DFT results

Crystal & Space group & Case & Theory & Remark & Result \\
\hline
calcium ferrite-type magnesium aluminum oxide & #62 & oxygen vacancy, 4c lattice site at (0.09, 0.25, 0.57) in reduced coordinates & r2SCAN with HSE06 band edges & further charges may be stable & zero phonon line (hole capture at charge +1) 4.24 eV; relaxation energy (hole capture at charge +1) 1.86 eV; mean phonon energy (hole capture at charge +1) 69 meV; lower bound on the Huang Rhys factor (hole capture at charge +1) 27.0; classical barrier to nonradiative capture (hole capture at charge +1) 0.76 eV; emission peak if radiative (hole capture at charge +1) 2.38 eV \\
IrV3O9 & C2/c & (100) surface, ending in half a plane of Ir over O & r2SCAN+U & - & theoretical gap at face 0.67 eV \\
CdCu$_{2}$GeTeSe$_{3}$ (20$\bar{1}$) surface & #8 & terminated by CdSe$_{2}$ over Ge and, on the other side, terminated by Te over 2 Cu & r2SCAN+rVV10 & - & mean surface energy 0.58 J/m²; mean tensile surface stress averaged over directions 0.8 N/m \\
RuSi$_{2}$ (110) surface & #64 & terminated by Si over Si and Si, from the bulk band edges & r2SCAN & - & ionization potential 4.7 eV \\